DFT results

Crystal & Symmetry & System & Method & Interatomic distance of the most elongated Ge-Te neighbor pair at 9.4% strain in tension [Å] & Interatomic distance of the most elongated Ge-Te neighbor pair at 10% strain in tension [Å] & Interatomic distance of the most elongated Ge-Te neighbor pair at 11.2% strain in tension [Å] & Interatomic distance of the most elongated Ge-Te neighbor pair at 12.5% strain in tension [Å] & Interatomic distance of the most elongated Ge-Te neighbor pair at 15% strain in tension [Å] \\
\hline
GeTe & R3m & polar rhombohedral structure, in tension along [2-1-13], other stresses relaxed & r2SCAN meta-GGA & 3.586 & 3.604 & 3.636 & 3.676 & 3.753 \\